{"compound": "PbHg₂STe₂", "space_group": "#156", "method": "PBEsol", "density [g/cm³]": 7.255, "average nearest-neighbor distance ⟨dNN⟩ [Å]": 2.775, "cell length a [Å]": 4.443, "lattice parameter c [Å]": 11.99, "mean Pb-site bond distance (CN = 4) [Å]": 3.037}
{"compound": "Mg₂TiSiO₆", "space_group": "#146", "system": "6 GPa", "method": "rigid-ion Morse (force field)", "average volume per atom [A^3/atom]": 9.6}